r2SCAN predicts that Rh3Sc (#221) has an average Sc Bader charge of 1.61 e and an average Rh Bader charge of -0.54 e.

r2SCAN predicts that Ba2Pt4ZnSb3 (P-4m2) has an average Ba Bader charge of 1.31 e, an average Pt Bader charge of -1.00 e, an average Zn Bader charge of 0.42 e and an average Sb Bader charge of 0.32 e.

r2SCAN gives ZnAuPtPd (#99) an average Pd Bader charge of -0.18 e, an average Pt Bader charge of -0.38 e, an average Au Bader charge of -0.05 e and an average Zn Bader charge of 0.61 e.

r2SCAN predicts that Mg17PtAl11 (Cm) has an average Mg Bader charge of 1.40 e, an average Pt Bader charge of -4.45 e and an average Al Bader charge of -1.76 e.

r²SCAN+rVV10 gives CaPaUS6 (P-31c) an average Ca Bader charge of 1.59 e, an average Pa Bader charge of 2.37 e, an average U Bader charge of 2.20 e and an average S Bader charge of -1.03 e.

r2SCAN predicts that Cu15PtNi4 (#123) has an average Ni Bader charge of -0.07 e, an average Pt Bader charge of -0.69 e and an average Cu Bader charge of 0.07 e.

r²SCAN+rVV10 gives InKCs2As2 (#72) an average Cs Bader charge of 0.70 e, an average K Bader charge of 0.72 e, an average In Bader charge of 0.64 e and an average As Bader charge of -1.38 e.

r2SCAN predicts that CuSrGe (#187) has an average Sr Bader charge of 1.39 e, an average Cu Bader charge of -0.45 e and an average Ge Bader charge of -0.94 e.

r2SCAN predicts that GaPtScGe (#38) has an average Sc Bader charge of 1.59 e, an average Pt Bader charge of -1.52 e, an average Ga Bader charge of 0.17 e and an average Ge Bader charge of -0.24 e.

r2SCAN gives Co6Fe5Ge (#71) an average Fe Bader charge of 0.31 e, an average Co Bader charge of -0.23 e and an average Ge Bader charge of -0.20 e.

r²SCAN+U+rVV10 predicts that Fe2CdBr8 (#12) has an average Cd Bader charge of 1.09 e, an average Fe Bader charge of 1.41 e and an average Br Bader charge of -0.49 e.

r2SCAN gives NiCoP (#216) an average Co Bader charge of 0.27 e, an average Ni Bader charge of 0.15 e and an average P Bader charge of -0.42 e.

r2SCAN gives Ga3Cu4Y2Si (#115) an average Y Bader charge of 1.72 e, an average Cu Bader charge of -0.58 e, an average Ga Bader charge of -0.27 e and an average Si Bader charge of -0.33 e.

r2SCAN gives TaRa2Li3N4 (#15) an average Li Bader charge of 0.87 e, an average Ra Bader charge of 1.38 e, an average Ta Bader charge of 2.27 e and an average N Bader charge of -1.91 e.

r2SCAN predicts that RhSc2B6 (#55) has an average Sc Bader charge of 1.65 e, an average Rh Bader charge of -0.19 e and an average B Bader charge of -0.52 e.

r2SCAN predicts that β-FeTiH (#51) has an average Ti Bader charge of 1.34 e, an average Fe Bader charge of -0.76 e and an average H Bader charge of -0.58 e.